Task: estimate the r2SCAN+D3(BJ) result for NbHgI4 (C2/m).
Answer: cell volume per atom 37.6 Å³ per atom